Calculated properties

LaRuPdSi₂(100) slab (I4̄m2, no. 119), 6.2 Å film by DFT (PBEsol) => density of electronic states g(E) within roughly 0.2 eV on either side of the Fermi level 0.723 states/eV per atom
Hf₂CN(100) slab (P4/nmm, no. 129), 8.0 Å film by r2SCAN meta-GGA => density of electronic states g(E) within roughly 0.2 eV on either side of the Fermi level 0.369 states/eV per atom
Nb₄AlGeC₂(112̄0) slab (P6̄m2, no. 187), 4.7 Å film by rev-vdW-DF2 (remark: doubtful) => density of electronic states g(E) within roughly 0.2 eV on either side of the Fermi level 0.447 states/eV per atom
BaNiSi, slab cut parallel to the (001) plane, about 8 Å thick (on the ordered crystal's own axes), with Ge for the outermost Si by r2SCAN meta-GGA => density of electronic states g(E) within roughly 0.2 eV on either side of the Fermi level 0.765 states/eV per atom
Au₃SbBi₂(100) slab (Cmcm, no. 63), 6.8 Å film by r2SCAN meta-GGA (remark: doubtful) => density of electronic states g(E) within roughly 0.2 eV on either side of the Fermi level 0.414 states/eV per atom
Sc3Ir2Ni (P4/mmm), (101) surface, 12.0 Å film by r2SCAN meta-GGA => density of electronic states g(E) within roughly 0.2 eV on either side of the Fermi level 0.408 states/eV per atom
ZrRhGe (Pnma), (010) surface, 6.0 Å film by DFT (PBEsol) (remark: doubtful: the cells may differ in a second way, such as a distortion that only some of them made, so their differences needn't come from the stated change) => density of electronic states g(E) within roughly 0.2 eV on either side of the Fermi level 0.654 states/eV per atom
Ti₄SiBi₂, slab cut parallel to the (101) plane, about 9 Å thick (on the ordered crystal's own axes) by GAM => density of electronic states g(E) within roughly 0.2 eV on either side of the Fermi level 1.258 states/eV per atom
IrCo₂Ni, slab cut parallel to the (112̄0) plane, about 8 Å thick, with Pt for the outermost Co by HSE06 hybrid DFT (remark: doubtful: the run may have ended in a false, metastable or unconverged electronic or spin state) => density of electronic states g(E) within roughly 0.2 eV on either side of the Fermi level 0.289 states/eV per atom, spin polarization near the Fermi level -11.20 %, largest single-site spin moment (m_max) 2.343 μ_B
BaAgZn₂(112̄0) slab (R3̄m, no. 166), 4.5 Å film by r2SCAN meta-GGA => density of electronic states g(E) within roughly 0.2 eV on either side of the Fermi level 0.680 states/eV per atom
HfNiSi₃(010) slab (Cmmm, no. 65), 10.1 Å film by HSE06 hybrid DFT => density of electronic states g(E) within roughly 0.2 eV on either side of the Fermi level 0.359 states/eV per atom
Ag₂BrCl₃ (Pm, no. 6), ultrathin sheet, 5 layers by HSE06+D3(BJ) => density of electronic states g(E) within roughly 0.2 eV on either side of the Fermi level 0.655 states/eV per atom
MgIn₈(001) slab (I4/mmm, no. 139), 9.8 Å film by HSE06 hybrid DFT (remark: doubtful) => density of electronic states g(E) within roughly 0.2 eV on either side of the Fermi level 0.335 states/eV per atom
FeCoZn (I4mm, no. 107) by HSE06 hybrid DFT => density of electronic states g(E) within roughly 0.2 eV on either side of the Fermi level 0.223 states/eV per atom, spin polarization near the Fermi level -6.98 %, largest single-site spin moment (m_max) 3.357 μ_B
YbZnPb, slab cut parallel to the (101̄0) plane, about 8 Å thick by TM => density of electronic states g(E) within roughly 0.2 eV on either side of the Fermi level 0.585 states/eV per atom
Ba₄IrCuZn₂ (P6̄m2, no. 187) by r2SCAN meta-GGA => density of electronic states g(E) within roughly 0.2 eV on either side of the Fermi level 0.690 states/eV per atom